compound, functional, shortest bond from adsorbate Ta to surface N [Å], shortest bond from adsorbate Ta to surface Ta [Å], shortest bond from adsorbate N to surface Ta [Å], longest C-C bond length within the adsorbate [Å], longest Ta-N bond length within the adsorbate [Å], longest C-N bond length within the adsorbate [Å]
Ta((CH3)3CN)(N(CH3)2)(NH2) adsorbed on N-terminated ε-TaN(10-11), rev-vdW-DF2, 2.18, 2.80, 2.05, 1.54, 2.19, 1.49